orthorhombic CsCuS (space group Cmcm, no. 63), uniaxially strained by +2.4% along [010], zero transverse strain by Hartree-Fock => computed smallest direct gap 9.105 eV
monoclinic SrCaHf$_{3}$O$_{8}$ (space group Cm, no. 8) by PBEsol => average volume per atom 14 Å^3/atom